Calculated properties

When WIrO4 in P-421m is calculated with PBEsol, the lattice constant a is 4.582 Å and the lattice constant c is 6.312 Å.